Compound & Symmetry & Method & Energy of formation [eV/atom] \\
\hline
Zr4N & Pm-3m & DFT-r2SCAN & -0.81 \\
RaSrSTe & R3m, rhombohedral & DFT-r2SCAN & -2.15 \\